trigonal RaAs2O6 in P-31m, No. 162 | HSE06 hybrid DFT | formation energy -1.8 eV/atom
trigonal CoCu in P-3m1, No. 164 | LDA+SOC | magnetic moment 0.7 μB/atom
MgAgScSe3 in Cm | DFT (PBEsol) (remark: without LO-TO splitting) | highest zone-center phonon 294 cm-1
tetragonal TaIr2Al5 in I4/mmm, No. 139 | MS-PBEl | formation energy -0.6 eV/atom
PbTi2RuO6 in Fm-3m, at 8 GPa | DFT (PBEsol) | density of states within about 0.2 eV of the Fermi level 0.366 states/eV per atom | spin polarisation near the Fermi level -100 % | largest spin moment on one atom 3.165 μB
orthorhombic Nb3CAs in Cmcm, No. 63 | PET-OMAD-S (machine-learned potential) | volume 15 Å³/atom
cubic PdAl2 in Fm-3m, No. 225 | HISS+SOC | volume 17 Å³/atom
MgTl2CdF6 in P4/mmm, at 3 GPa | HSE06 hybrid DFT | lattice constant a 4.258 Å | lattice constant c 8.409 Å | density 7.182 g/cm³ | mean distance to the nearest neighbour 2.225 Å
orthorhombic Ir6LiAl5 in Cmmm, No. 65, +0.5% uniaxial strain along [001] | DFT (PBEsol) | calculated band gap 0.0 eV
PrIrSi in P4/nmm | r2SCAN meta-GGA | magnetic moment 0.8 μB/atom
HfTiMo2O10 in P-1 | r2SCAN meta-GGA | volume 15 Å³/atom
Ba2CuSi2O7 in P-421m, at 4 GPa | DFT (PBEsol) | largest spin moment on one atom 0.616 μB
tetragonal Hf5Pt4Au in P4/mmm, No. 123, on the lattice of Ti5Pt4Au | DFT (PBEsol) | elastic constant C33 532.6 GPa | elastic constant C44 176.9 GPa | Poisson's ratio (Hill average) 0.343 | longitudinal speed of sound in a polycrystal 4.902 km/s | transverse speed of sound in a polycrystal 2.396 km/s | elastic Debye temperature 323.5 K
PdAg4Zn4 in I4/mmm | mBEEF | volume 16 Å³/atom
monoclinic Ag9Cu3Sn4 in Pm, No. 6, -4.5% biaxial strain in the (010) plane | r2SCAN meta-GGA | volume 17 Å³/atom
bcc tin in Im-3m, No. 229, at 3 GPa | mBEEF | density of states within about 0.2 eV of the Fermi level 0.520 states/eV per atom | mean Fermi velocity 16.39 10⁵ m/s
monoclinic Mg2ZnHg9S6Te6 in Cm, No. 8 | B3LYP | calculated band gap 0.6 eV
orthorhombic Cs4TlSb3 in Pmm2, No. 25 | SG4 (remark: doubtful: it includes the strain energy of another functional's geometry) | formation energy -0.3 eV/atom
Ba2HgAs2 in Cmc21, -2.4% biaxial strain in the (001) plane | PET-OMat-S (machine-learned potential) | volume 33 Å³/atom
FePt4Pd3 in I4/mmm | DFT (PBEsol) | calculated band gap 0.0 eV
trigonal CsKSnF6 in P312, No. 149, on the lattice of CsTlSnF6 | HSE06 hybrid DFT | calculated band gap 7.7 eV
rhombohedral Pt3Cu4 in R3m, No. 160, +2% biaxial strain in the (0001) plane | r2SCAN meta-GGA | density of states within about 0.2 eV of the Fermi level 0.500 states/eV per atom | energy relative to the unstrained cell 11.50 meV/atom | mean in-plane stress, positive in tension 6.496 GPa
hexagonal Ca3Ta2O3S4 in P6_3, No. 173 | SevenNet-0 (machine-learned potential) | lowest optical phonon at the zone centre (negative if imaginary) 54.13 cm⁻¹
tetragonal Pd6SbTe2 in I4mm, No. 107, at 2.5 GPa | HSE06 hybrid DFT | density of states within about 0.2 eV of the Fermi level 0.334 states/eV per atom